First-principles data

Au5Bi4Pd (I4) by DFT (r2SCAN) → N(EF) 0.43 per eV per atom